r²SCAN run on (11-20)-oriented hexagonal Zr2W3Si surface (P63/mmc) finished: surface energy = 2.6 J m⁻²
r2SCAN+rVV10 run on (0 1 0)-oriented orthorhombic Cs2LiAlAs2 surface (Cmce) finished: surface energy = 0.2 J m⁻²
r²SCAN run on (10-11)-oriented rhombohedral Hf9N8Te8 surface (R-3m) (remark: perhaps lowered by a distortion) finished: surface energy = 0.6 J m⁻²
r²SCAN run on (0 2 1)-oriented orthorhombic Cr2GeO6 surface (Pmn21) finished: surface energy = 1.2 J m⁻²